When a 2D form of stannous oxide (space group Pmn2$_{1}$) (2 layers) is calculated with rev-vdW-DF2, the cleavage energy E$_{cl}$ is 0.31 J m⁻².
We ran PET-OMat-S+D3(BJ) (machine-learned potential) on a 2D form of silicon diphosphide (space group Pbam) (3 layers) and found that its cleavage energy E$_{cl}$ is 0.41 J m⁻².
We ran rVV10 on a 2D form of Mo$_{2}$Te$_{3}$S (space group Cm) (3 layers) and found that its cleavage energy E$_{cl}$ is 0.47 J m⁻².
When a 2D form of hexagonal gallium(II) sulfide (2 layers) is calculated with DFT-LDA, the cleavage energy E$_{cl}$ is 0.14 J m⁻².
When a 2D form of ZrHf$_{2}$Se$_{6}$ (space group P$\bar{3}$1m) (2 layers) is calculated with MACE-MPA-0+D3(BJ) (machine-learned potential), the cleavage energy E$_{cl}$ is 0.46 J m⁻².
We ran PET-OMat-S+D3(BJ) (machine-learned potential) on a 2D form of Ga$_{3}$InSe$_{4}$ (space group Cm) (1 layer) and found that its cleavage energy E$_{cl}$ is 0.30 J m⁻².
When a 2D form of PbGeCTe (space group R3m) (3 layers) is calculated with DFT-LDA, the cleavage energy E$_{cl}$ is 0.41 J m⁻².
When a 2D form of NiMnCl$_{2}$Br$_{2}$ (space group C2/m) (2 layers) is calculated with rVV10, the cleavage energy E$_{cl}$ is 0.27 J m⁻².
When a 2D form of Hf$_{2}$SSe$_{2}$Te (space group Cm) (1 layer) is calculated with PBE+D3(BJ), the cleavage energy E$_{cl}$ is 0.41 J m⁻².
When a 2D form of boron phosphide (space group P$\bar{6}$m2) (2 layers) is calculated with rev-vdW-DF2, the cleavage energy E$_{cl}$ is 0.38 J m⁻².
We ran DFT-LDA on a 2D form of FeMnP$_{2}$Te$_{6}$ (space group R3) (2 layers) (remark: doubtful: it includes the strain energy of another functional's geometry) and found that its cleavage energy E$_{cl}$ is 0.28 J m⁻².
When a 2D form of chromium dibromide (space group C2/m) (2 layers) is calculated with MACE-MPA-0+D3(BJ) (machine-learned potential) (remark: not the ground state), the cleavage energy E$_{cl}$ is 0.31 J m⁻².
When a 2D form of GaInSe$_{2}$ (space group R3m) (1 layer) is calculated with PBE+D3(BJ), the cleavage energy E$_{cl}$ is 0.32 J m⁻².
When a sheet of MoReS4 (space group Cm) (1 layer) is calculated with vdW-DF-cx, the cleavage energy E$_{cl}$ is 0.48 J m⁻².
We ran PBEsol+D3(BJ) on a 2D form of β-gallium(II) selenide (space group P6$_{3}$/mmc) (3 layers) and found that its cleavage energy E$_{cl}$ is 0.48 J m⁻².
We ran rev-vdW-DF2 on a 2D form of titanium(IV) sulfide (space group P6$_{3}$/mmc) (2 layers) and found that its cleavage energy E$_{cl}$ is 0.38 J m⁻².
We ran PBE+D3(BJ) on a 2D form of β-magnesium dichloride (space group P$\bar{3}$m1) (2 layers) and found that its cleavage energy E$_{cl}$ is 0.21 J m⁻².
When a 2D form of MoSTe (space group R3m) (2 layers) is calculated with SevenNet-l3i5+D3(BJ) (machine-learned potential), the cleavage energy E$_{cl}$ is 0.59 J m⁻².
We ran DFT-LDA on a 2D form of chromium oxybromide (space group Pmmn) (1 layer) and found that its cleavage energy E$_{cl}$ is 0.16 J m⁻².
When a 2D form of Bi$_{2}$Te$_{2}$S (space group R$\bar{3}$m) (2 layers) is calculated with DFT-LDA, the cleavage energy E$_{cl}$ is 0.27 J m⁻².
We ran optB88-vdW on a sheet of HfNCl (space group Pmmn) (1 layer) and found that its cleavage energy E$_{cl}$ is 0.32 J m⁻².
When a sheet of TaTi2Se6 (space group C2/m) (1 layer) is calculated with r2SCAN+rVV10, the cleavage energy E$_{cl}$ is 0.35 J m⁻².
When a 2D form of GaIn$_{3}$Te$_{4}$ (space group Pm) (3 layers) is calculated with r2SCAN+D3(BJ), the cleavage energy E$_{cl}$ is 0.25 J m⁻².
When a 2D form of CdTeMoO$_{6}$ (space group P$\bar{4}$2$_{1}$m) (1 layer) is calculated with PBE+D3(BJ), the cleavage energy E$_{cl}$ is 0.53 J m⁻².
We ran PBE+D3(BJ) on a 2D form of NbSTe (space group R3m) (1 layer) and found that its cleavage energy E$_{cl}$ is 0.65 J m⁻².
We ran PBE+D3(BJ) on a sheet of Hf3S5Se (space group R3) (1 layer) and found that its cleavage energy E$_{cl}$ is 0.40 J m⁻².
When a 2D form of BiSnSbTe$_{4}$ (space group R3m) (1 layer) is calculated with r2SCAN+rVV10 (remark: doubtful: it includes the strain energy of another functional's geometry), the cleavage energy E$_{cl}$ is 0.27 J m⁻².
When a 2D form of manganese disulfide (space group P$\bar{1}$) (2 layers) is calculated with r2SCAN+D3(BJ), the cleavage energy E$_{cl}$ is 0.41 J m⁻².
We ran PBE+D3(BJ) on a 2D form of SnSSe (space group P2$_{1}$/m) (2 layers) and found that its cleavage energy E$_{cl}$ is 0.35 J m⁻².
When a 2D form of MoWSe$_{4}$ (space group Pmma) (2 layers) is calculated with PBE+D3(BJ), the cleavage energy E$_{cl}$ is 0.59 J m⁻².
We ran PBE+D3(BJ) on a 2D form of Sn$_{3}$Se$_{2}$S$_{4}$ (space group P$\bar{1}$) (1 layer) and found that its cleavage energy E$_{cl}$ is 0.33 J m⁻².
When a 2D form of Zn$_{2}$PI (space group R3m) (4 layers) is calculated with SevenNet-l3i5+D3(BJ) (machine-learned potential), the cleavage energy E$_{cl}$ is 0.44 J m⁻².